all-amorphous HfO$_{2}$-on-InGaZn$_{4}$O$_{7}$ stack, O atom (bonded to 3 Hf at 2.08 to 2.10 Å; 5.4 Å into the amorphous HfO2 from the interface) in a stack by PBEsol ΔSCF on HSE06 geometries (remark: atoms' shifts narrowly missed their lab check; one small model of the interface) -> O 1s binding energy shift relative to the average inside the amorphous HfO$_{2}$ 0.08 eV, initial-state contribution to the O 1s core-level shift relative to the mean line inside the amorphous HfO$_{2}$ 0.03 eV, O 1s final-state shift vs. the mean BE inside the a-HfO$_{2}$ layer 0.05 eV
a-GaZnO (Ga:Zn = 1:5), O atom (neighbours Ga at 1.85 Å (which has 4 O), Zn at 1.91 Å (4 O), Zn at 2.04 Å (4 O), Zn at 2.09 Å (4 O)), quenched, defect-free, sample ID 5 by r²SCAN ΔSCF (remark: not checked against measurements; a learned potential made the glass) -> O 1s core-level binding energy shift relative to the O average in the defect-free film 0.41 eV
amorphous InGaZnO_x (In/Ga/Zn molar ratio 1/2/1), O atom (neighbours Zn at 1.96 Å (which has 4 O), Ga at 1.97 Å (5 O), Ga at 1.97 Å (5 O); 2.56 Å from the defect) at an O vacancy holding one H (charge +1; as H on metal; the missing O was bonded to 1 In and 2 Zn; nearest metals Zn at 1.9 Å, In at 1.9 Å, Zn at 1.9 Å, Ga at 3.5 Å and Ga at 3.7 Å) by LAK ΔSCF on r²SCAN geometries (remark: not checked against measurements; a learned potential made the glass; includes a lasting rearrangement of the glass; without the cell's charged background, about 0.2 eV higher per unit of positive charge) -> O 1s core-level binding energy shift relative to the O average in the defect-free film -0.03 eV
Si(111), with one H on each top Si atom, O atom (in C2H2F3O2; bonded to H and C) of reacted CF3COOH (turned into C2H2F3O2 (with H from the slab, on Si)), coverage 0.87 per nm² by PBEsol ΔSCF on r²SCAN+rVV10 geometries (remark: not checked against measurements; other products may be lower) -> ΔBE(O 1s) vs. O bonded to H and C in CF$_{3}$COOH(g) -3.12 eV
baddeleyite (zirconia), defect pair of a Ti dopant on a Zr site and a Si dopant on a Zr site, charge 0, atom: O with 1 Si at 1.66 Å, 1 Zr at 2.20 Å and 1 Ti at 2.25 Å, 1.7 Å from the defect by r²SCAN ΔSCF (remark: such values missed their lab check) -> oxygen 1s core-electron binding energy minus its value at the same site in the defect-free lattice 0.77 eV, O 1s core-level binding energy shift relative to the average over O sites in the perfect crystal 0.55 eV, initial-state O 1s binding-energy shift with respect to the corresponding site in the pristine crystal 0.50 eV, core-hole screening component of the oxygen 1s XPS chemical shift vs. the same crystallographic site in the defect-free crystal 0.27 eV
amorphous Ga-Zn oxide (Ga:Zn = 1:2), O atom (neighbours Ga at 1.87 Å (which has 4 O), Zn at 2.00 Å (4 O), Zn at 2.05 Å (4 O), Zn at 2.13 Å (4 O)), defect-free, quenched sample 7 by LAK ΔSCF on r²SCAN geometries (remark: not checked against measurements; a learned potential made the glass) -> O 1s core-level binding energy shift relative to the O average in the defect-free film -0.13 eV
amorphous InGaZnO_x (In/Ga/Zn molar ratio 3/2/1), O atom (neighbours Ga at 1.81 Å (which has 4 O), Zn at 2.00 Å (4 O), In at 2.08 Å (5 O); 2.46 Å from the defect) at an O vacancy (charge +2; the missing O was bonded to 1 In, 1 Ga and 1 Zn; nearest metals In at 2.2 Å, Ga at 2.5 Å, Zn at 2.7 Å, Zn at 2.7 Å and In at 3.5 Å) by HSE06 ΔSCF on r²SCAN geometries (remark: not checked against measurements; a learned potential made the glass; without the cell's charged background, about 0.2 eV higher per unit of positive charge) -> O 1s core-level binding energy shift relative to the O average in the defect-free film 0.43 eV
all-amorphous Hf$_{0.5}$Zr$_{0.5}$O$_{2}$-on-SiO$_{2}$ stack, O atom (bonded to 1 Si at 1.60 Å and 1 Hf at 2.00 Å with an angle of 101°; 2.3 Å from the defect's centre; 1.4 Å into the amorphous SiO2 from the interface) at interstitial H (charge -1; 2.5 Å into the amorphous SiO2 from the interface) in a stack by r²SCAN ΔSCF on HSE06 geometries (remark: atoms' shifts narrowly missed their lab check; one small model of the interface) -> O 1s chemical shift relative to the same atom in the absence of the defect -0.30 eV
bare Si0.5Ge0.5(100), with buckled dimers (p(2×2)), O atom (bonded to 2 Si of the surface) of reacted O2 (split into O (on Si) and O (on Ge and Si)), coverage 0.82 per nm² by r²SCAN ΔSCF on r²SCAN+rVV10 geometries (remark: not checked against measurements; one random arrangement of the alloy; other products may be lower) -> ΔBE(O 1s) vs. gas-phase H$_{2}$O (reference O bonded to 2 H) -4.09 eV, ΔBE_initial(O 1s) vs. O bonded to 2 H in H$_{2}$O(g) 0.27 eV, final-state effect on the O 1s core-electron binding energy shift from O bonded to 2 H in gaseous H$_{2}$O -4.36 eV
α-Al$_{2}$O$_{3}$ (0001) (hydroxylated, bridging OH: 15.3 nm⁻²), O atom (in a molecule with no bond to the surface; bonded to C and Ir; one of 6 alike) of intact adsorbed Ir(acac)3, at a coverage of 0.73/nm² by r²SCAN ΔSCF on r²SCAN+rVV10 geometries (remark: not checked against measurements) -> core-level O 1s binding-energy shift (relative to O bonded to C and Ir in gaseous Ir(acac)3) -0.44 eV, initial-state part of the O 1s shift (relative to O bonded to C and Ir in gaseous Ir(acac)3) 0.10 eV, final-state (screening) part of the O 1s shift (relative to O bonded to C and Ir in gaseous Ir(acac)3) -0.54 eV
amorphous Ga2O3, O atom (of a hydroxyl; neighbours Ga at 1.87 Å (which has 4 O), Ga at 1.98 Å (5 O); H at 0.967 Å; 0.97 Å from the defect) at interstitial H (charge +1; as a hydroxyl; nearest metals Ga at 2.4 Å, Ga at 2.4 Å, Ga at 2.8 Å, Ga at 3.0 Å and Ga at 3.3 Å) by r²SCAN ΔSCF (remark: a learned potential made the glass; without the cell's charged background, about 0.2 eV higher per unit of positive charge) -> O 1s core-level binding energy shift relative to the O average in the defect-free film 1.73 eV
amorphous Ga-Zn oxide (Ga:Zn = 2:1), O atom (neighbours Ga at 1.86 Å (which has 4 O), Ga at 1.87 Å (4 O), Ga at 1.92 Å (4 O); 3.98 Å from the defect) at an O vacancy holding one H (charge +1; as H on metal; the missing O was bonded to 2 Ga and 1 Zn; nearest metals Ga at 1.7 Å, Zn at 2.0 Å, Ga at 2.5 Å, Zn at 2.9 Å and Ga at 3.1 Å) by r²SCAN ΔSCF (remark: not checked against measurements; a learned potential made the glass; includes a lasting rearrangement of the glass; without the cell's charged background, about 0.2 eV higher per unit of positive charge) -> O 1s core-level binding energy shift relative to the O average in the defect-free film 0.43 eV
amorphous In-Ga oxide (In:Ga = 1:2), O atom (neighbours Ga at 1.81 Å (which has 4 O), Ga at 1.87 Å (4 O), In at 2.20 Å (6 O)), defect-free, quenched sample 6 by r²SCAN ΔSCF (remark: not checked against measurements; a learned potential made the glass) -> O 1s core-level binding energy shift relative to the O average in the defect-free film 0.16 eV
a-InGaO (In:Ga = 1:5), O atom (neighbours Ga at 1.81 Å (which has 4 O), Ga at 1.84 Å (4 O), In at 2.25 Å (6 O)), quenched, defect-free, sample ID 8 by LAK ΔSCF on r²SCAN geometries (remark: not checked against measurements; a learned potential made the glass) -> O 1s core-level binding energy shift relative to the O average in the defect-free film 0.02 eV
zircon (ZrSiO$_{4}$), defect pair of an O vacancy and an Al dopant on a Si site, charge +1, atom: O with 1 Al at 1.72 Å and 2 Zr at 2.04 to 2.28 Å, 1.7 Å from the defect by r²SCAN ΔSCF (remark: such values missed their lab check) -> O 1s XPS chemical shift relative to the defect-free host -0.84 eV, O 1s initial-state CLS vs. defect-free bulk -0.63 eV, screening contribution to the O 1s binding-energy shift with respect to the pristine crystal -0.21 eV
SiO$_{2}$/4H-SiC structure with polar interfaces, O atom (bonded to 2 Si at 1.65 to 1.69 Å with an angle of 144°; 1.1 Å from the defect's centre; 0.4 Å into the 4H-SiC from the interface at the Si face (0001) of 4H-SiC) at a C vacancy (charge 0; 1.3 Å into the 4H-SiC from the interface at the Si face (0001) of 4H-SiC) in a stack by PBEsol ΔSCF on HSE06 geometries (remark: atoms' shifts narrowly missed their lab check; one small model of the interface; atoms move off their sites) -> O 1s chemical shift relative to the same atom in the absence of the defect -0.07 eV, O 1s initial-state shift referenced to the same atom without the defect 0.54 eV, screening part of the defect-induced O 1s core-level shift (same atom, with vs. without the defect) -0.61 eV